DFT results

KScSe2 (space group R3m, #160) by MN12-L → calculated Eg (direct) 1.238 eV
ordered Pb2CdSe2.5Te0.5 (space group P-3m1, #164), (0001) plane strained biaxially by +1.5%, remaining dimensions unchanged by HSE06 → calculated Eg (direct) 0.926 eV, energy relative to the unstrained structure 4.603 meV atom⁻¹, mean in-plane normal stress in the tension-positive convention 1.704 GPa